DFT results

Within transition-state theory on optB88-vdW//r2SCAN+rVV10, the reaction O-H* + Hf(NMe2)4 → O-Hf(NMe2)3* + HNMe2 (Hf(NMe2)4 = tetrakis(dimethylamido)hafnium) at a full inhibitor layer of (dimethylamino)trimethylsilane (bound by SiMe3(NMe2) + H* → SiC3H9* + C2H7N; 0.7 per nm²) on methylated a-SiO2 slab modeling SiOCH, bearing 2.8 Si-CH3 groups and 1.4 OH groups per nm² (lateral cell area 1.45 nm², under 10 Pa of gas) (remark: not checked against measurements; one patch of a glass that a learned potential made; the slab may have a lower form; with estimated vibrations) is found to have an Arrhenius-form activation energy for release of the gaseous product from the surface at 250 °C of 0.53 eV and a log10 of the first-order rate constant for desorption of the gaseous product in s⁻¹ at 250 °C of 12.6.